DFT results

Calculations on Si_B (site 2 of 2) in AlB2P3 (No. 186) (site fraction 1/16) with r2SCAN meta-GGA yield a substitution energy of 1.2 eV.